Simulation summary

non-crystalline SiO2 with 4.1 F atoms per square nanometre, etch step (*O)2SiF2 + CF3(g) → (*O)SiF2(CF3) + *O• (CF3• breaking the Si-O back bond, from the Si side; once the site has reacted with 1 HF), site with one Si atom initially bonded to two F (1.56, 1.57 Å) and two O (1.60, 1.60 Å), 1.45 nm² surface cell
functional: HSE06-D3(BJ)//r2SCAN+rVV10 with a CCSD(T) cluster correction
remark: this method missed its lab check on barriers; one patch of a glass that a learned potential made; one site of one small amorphous model; semilocal DFT tends to lower or remove radicals' barriers; the surface is metastable, as it has a lower form
barrier height measured from the adsorbed state: 2.94 eV
TS energy relative to separated reactants: 2.76 eV
E_a,rev: 0.32 eV
max_(i<j) (E_j − E_i) along the reaction path: 2.94 eV